- amorphous InGaZnO4 of low density (4.75 g/cm³), O atom (bonded to 2 Ga and 2 Zn at 1.89 to 2.08 Å), defect-free, quenched sample 7: r2SCAN (remark: such values missed their lab check; a learned potential made the glass) C_Q(¹⁷O) -2.97 MHz, EFG asymmetry parameter η 0.50
- non-crystalline SiO2 with 4.1 surface OH groups per square nanometer, RuO4 adsorbed on a full inhibitor layer of butylphosphonic acid (bound by BuPO3H2 + OH* → PC4H10O3* + H2O; 3.4 per nm²), 1.45 nm² periodic slab, gas held at 10 Pa: transition-state theory on optB88-vdW//r2SCAN+rVV10 (remark: not checked against measurements; one patch of a glass that a learned potential made; the slab has a lower form; with estimated vibrations) log10(θ) at adsorption-desorption equilibrium for the intact molecule, 250 °C, reactions ignored -6.2
- gaseous Ru(CO)3: ωB97M-V//PBE0-D3(BJ) ground-state 2S+1 1
- ferroelectric orthorhombic HfO2, hafnium monovacancy, total magnetic moment 0 μB for q = -2 and 1 μB for q = -3, metastable configuration at q = -2: HSE06 (remark: a lower electronic state was found; one charge is never the lowest (negative U); one vibration describes it poorly; such values missed their lab check) Huang–Rhys factor in charge state -2, starting from the geometry of charge state -3 59, ħΩ (charge -2, -2/-3 configuration coordinate) 35 meV, Huang–Rhys factor in charge state -3, starting from the geometry of charge state -2 190, ħΩ (charge -3, -2/-3 configuration coordinate) 24 meV
- fully CH3-capped Si(111) (1:1 ratio of CH3 to top-layer Si), etch step (*Si)3Si(CH3) + HF(g) → (*Si)2SiF(CH3) + *SiH (HF breaking the Si-Si back bond), simulation cell of 1.15 nm²: RPBE//r2SCAN+rVV10 (remark: not checked against measurements) reactant adsorption energy (negative if bound) -0.01 eV, reaction energy ΔEr (product relative to isolated reactants) 0.78 eV
- Ta substituting for Ni at the Σ3 (112)[1-10] symmetric tilt grain boundary in NiAl with the CsCl structure, one solute per 0.80 nm² of boundary area: r2SCAN (remark: not checked against measurements) energy change on moving the solute from a substitutional site in bulk NiAl to the most stable segregation site -0.95 eV
- MoCl* → Mo* + Cl* on Si-precovered Mo(321) (16.2 Si/nm²), in-plane cell area 1.11 nm²: r2SCAN+rVV10//rev-vdW-DF2 (remark: this method puts whole depositions too far uphill; the surface itself rearranges; the layer rearranges into a higher form than its reference, and a lower one may exist) ΔEr (each adsorbed species calculated separately) 0.42 eV
- clean Cu(111), reaction Zr(NMe2)4 → Zr(NMe2)3* + NMe2* (Zr(NMe2)4 = tetrakis(dimethylamido)zirconium), A = 0.88 nm² per cell: optB88-vdW//r2SCAN+rVV10 (remark: r2SCAN+rVV10 missed its lab check on barriers; crowded by its periodic images) Ea from the adsorbed state 0.59 eV, apparent activation energy relative to the separated reactants -1.08 eV
- cubic BAs, phosphorus at the boron position, +2 charge state, excluding phonon scattering by free carriers: r2SCAN + T-matrix and Boltzmann transport (remark: this method missed its lab check on dopants that give free carriers) defect concentration at which κ_latt(300 K) is 10% below its defect-free value 1.1e+18 cm⁻³, defect concentration at which κ_latt(300 K) is 50% below its defect-free value 1.4e+19 cm⁻³
- C15 Be2Nb, after r2SCAN structural relaxation: r2SCAN + SOC + Boltzmann transport with a constant mean free path (remark: the same calculation in r2SCAN missed its lab check) nH(295 K) from the magnitude of the mean Hall coefficient 1.83 ×10²² cm⁻³, carrier Hall mobility normalised to a mean free path of 1 nm at 295 K 1.78 cm2/V·s
- a-In–Ga–Zn–O with cation ratio In:Ga:Zn = 5:1:6, O atom (bonded to 3 In and 1 Zn at 2.12 to 2.19 Å), undefected host, quenched structure no. 2: LAK on r2SCAN geometries (remark: such values missed their lab check; a learned potential made the glass; the sign means little, as η is near 1) C_Q(¹⁷O) -3.23 MHz
- GaSb (space group F-43m), Tl on Ga's site at the antiphase boundary on (110), charge 0: r2SCAN (VASP) relaxation volume Ω_rel in the bulk-like region distant from the fault 14.3 Å3
- cubic TiSrO3 (space group No. 221), sulfur at the oxygen position: DD-RSH-CAM (4+/0) transition level above the valence band 2.12 eV, (4+/0) transition level below the conduction band 2.15 eV
- Cl/Pt(111) with 5.0 Cl atoms nm⁻² adsorbed on the originally clean surface, removal of one surface atom as PtCl2(g), surface area of 0.80 nm² per cell: r2SCAN+rVV10 (remark: not checked against measurements; an upper bound) removal energy at the easiest site found, with any ligands taken from the surface 4.71 eV
- hcp Ru bicrystal boundary of symmetric tilt type, GB plane (50-52), tilt axis [1-210]: r2SCAN (remark: this method missed its lab check) GBE 1.687 J m⁻², interfacial excess volume per unit area 0.22 Å
- gaseous PCl4, name: phosphorus tetrachloride: binary-encounter-Bethe (BEB) theory on Hartree-Fock orbitals with an ωB97M-V threshold (remark: not checked against measurements) total electron ionization (EI) cross-section maximum 14.8 Å², electron impact energy at maximum σ_ion 72 eV
- 4H-SiC (space group No. 186), interstitial potassium atom: HSE06 (remark: this charge state isn't settled) r_min(K–C), charge state q = -1 2.13 Å
- amorphous Ga-Zn-O with Ga:Zn = 1:2, O atom (bonded to 2 Ga and 1 Zn at 1.82 to 2.05 Å), undefected host, quenched structure no. 2: r2SCAN with semicore states (remark: such values missed their lab check; a learned potential made the glass; the sign means little, as η is near 1) C_Q(¹⁷O) 5.08 MHz
- amorphous Si3N4 surface with 4.3 NH2 nm⁻² and 4.3 NH nm⁻², reaction N-H* + MoO2Cl2 → N-MoO2Cl* + HCl at a full inhibitor layer of hexafluoroacetylacetone (enol) (bound by Hhfac + NH2* → C5HO2F6* + NH3; 1.7 per nm²), less one molecule per cell,, 1.16 nm² periodic slab, gas held at 10 Pa: transition-state theory on optB88-vdW//r2SCAN+rVV10 (remark: not checked against measurements; from a constrained structure, not a true saddle; its edge-sharing tetrahedra may be unusually reactive; one patch of a glass that a learned potential made; the slab has a lower form; with estimated vibrations) activation energy of the reaction from the adsorbed state, from the local Arrhenius slope at 400 °C 1.05 eV, log10 k_fwd (k_fwd in s⁻¹, adsorbed reactant) at 400 °C 5.4, log10 γ (γ = reaction probability per collision) at 400 °C -3.9
- oxygen vacancy in amorphous indium–gallium–zinc oxide (In:Ga:Zn atomic ratio 1:4:1), realization no. 5 of the 174-atom cell: r2SCAN + transition-state theory (remark: a learned potential made the glass; not checked against measurements) trap-limited defect diffusivity at 100 °C as log10(D in cm²/s), EF at the CBM, trapping in charge state 0 -19.4, trap-limited defect diffusivity at 200 °C as log10(D in cm²/s), EF at the CBM, trapping in charge state 0 -15.7, trap-limited defect diffusivity at 300 °C as log10(D in cm²/s), EF at the CBM, trapping in charge state 0 -13.3, trap-limited defect diffusivity at 400 °C as log10(D in cm²/s), EF at the CBM, trapping in charge state 0 -11.7
- the aqueous cleavage of the Si-H bond of SiH(SiH3)2-H (a cluster model of silicon) by HF2⁻, 1 further explicit water, etchant at 1 mol/L, associative path: PBE0-D3(BJ)/SMD//B3LYP-D4 (remark: this method missed its lab check; with so few waters the separated reactants lie too high, so the etchant seems too reactive) free energy of the pre-reaction complex with respect to the isolated reactants at 25 °C 35.9 kJ mol⁻¹, Gibbs free energy change at 25 °C from the separated reactants to transition state 1 (Si-F bond-forming step) 70.6 kJ mol⁻¹, ΔGIM relative to the sum of the isolated reactants (adduct intermediate, T = 25 °C) 66.2 kJ mol⁻¹, Gibbs energy of the second transition state relative to the separated reactants (Si-F forms, Si-H breaks and H transfer, 25 °C) 89.8 kJ/mol, ΔG of the product complex vs. separated reactants (25 °C) -26.5 kJ mol⁻¹
- bixbyite In2O3, carbon-aluminum pair (C_O–Al_In), charge +2, C1 symmetry, atom: the defect's C, with 2 O and 1 Al as neighbours: r2SCAN (remark: the structure may be metastable in r2SCAN) on-site IFC along the stiffest principal axis (rest of the lattice fixed) 60.0 eV/Å², self-force constant along the middle principal axis with the rest of the lattice frozen 57.5 eV/Å², smallest eigenvalue of the on-site force-constant matrix with all other atoms held fixed 8.52 eV/Å²
- an isolated pair of neutral Zn and Br atoms, lowest electronic state found, classical scattering by the repulsive part of the potential, by centre-of-mass energy: scalar-relativistic r2SCAN (remark: not checked against measurements) elastic momentum-transfer cross section Qm at 100 eV 3.79 Å², elastic momentum-transfer cross section Qm at 300 eV 2.38 Å², elastic momentum-transfer cross section Qm at 1000 eV 1.35 Å², elastic momentum-transfer cross section Qm at 3000 eV 0.693 Å²
- N dangling bond (back-bonded to two Si atoms) with added H near the Si2N2O/Si(001) interface, 0.4 angstroms inside the Si2N2O (amorphous) from interface 1: HSE06 (remark: one site in one model; this method missed its lab check) isotropic Si-29 hyperfine coupling constant of the atom with the largest spin density, charge state +1 -56.2 MHz
- a free-standing (101) film of 8 cation layers cut from polar orthorhombic (Pca21) Hf0.5Zr0.5O2, polar axis c, Hf and Zr in alternate planes, with 1 × (O replaced by NH) on each face per 37 Å² cell: one-shot HSE06 on r2SCAN+rVV10 orbitals and geometries (remark: not checked against measurements; sensitive to the arrangement of H) ionisation energy minus that of the adsorbate-free film (taken from the bulk valence band edge, mean of both sides) -0.46 eV
- bare InP(110), etch step *InF + F2(g) → *InF-F + F (on 1 P) (F2 splitting its F-F bond; once the site has reacted with 1 F2), 1.47 nm² cell: RPBE//r2SCAN+rVV10 (remark: not checked against measurements) adsorption energy before reaction (negative if bound) -0.02 eV, ΔE from the separated reactants to the product -5.17 eV
- the reaction SiH2I2* → SiHI2* + H* on Si-terminated CoSi2(111) precovered with 16.1 Si per nm², 1.12 nm² cell: rev-vdW-DF2 Si-H bond length in the transition state (breaking bond) 1.73 Å, imaginary frequency of the transition state (magnitude, rigid slab) 327 1/cm, total net Bader charge of the adsorbed species in the TS geometry -0.33 e, zero-point energy contribution to the forward activation barrier -0.11 eV
- clean W(110), reaction [C5H7O2]* + Mo(NMe2)4 → NMe2* + [C5H7O2]Mo(NMe2)3* (Mo(NMe2)4 = tetrakis(dimethylamido)molybdenum) at a full inhibitor layer of acetylacetone (enol) (bound by Hacac → C5H7O2* + ½ H2; 2.7 per nm²), 1.48 nm² periodic slab, gas held at 10 Pa: transition-state theory on rev-vdW-DF2//r2SCAN+rVV10 (remark: not checked against measurements; from a constrained structure, not a true saddle; with estimated vibrations) log10 k_fwd (k_fwd in s⁻¹, adsorbed reactant) at 250 °C -34.0
- PH(ads) on NiSi(111) with Ni/Si termination: rev-vdW-DF2 net adsorbate charge (Bader partitioning of the electron density) -0.70 e, ΔΦ (after minus before adsorption) at one adsorbate per 1.16 nm² -0.16 eV, top harmonic vibrational frequency of the adsorbed species 2215 1/cm
- clean Ir(111), surface Ir atom (bonded to 9 Ir, and to Cl of the adsorbate; 0.1 Å above the adsorbate-free surface's top heavy atom; one of 2 alike) beside intact adsorbed MoCl5, adsorbed at an areal density of 0.98/nm²: RPBE ΔSCF on r2SCAN+rVV10 geometries (remark: its lab check passed, but had no case like this; may be in another magnetic state) Ir 4f7/2 core-level binding energy (CLBE, Fermi-level reference, aligned to one measured peak) 60.50 eV, Ir 4f7/2 BE shift from the substrate signal -0.31 eV
- gaseous AlH2(NMe2), name: (dimethylamido)dihydridoaluminium: r2SCAN-D4//ωB97X-D3(BJ) (remark: not checked against measurements; the ion is at best metastable) EA (adiabatic) 0.15 eV, vertical detachment energy of the anion 0.72 eV
- gaseous Y(SMe)3: PBE0-D3(BJ) Y-L bond length (L bound through S) 2.531 Å, intrinsic atomic orbital charge on the central Y 1.06 e, q_Bader(Y), central atom 1.98 e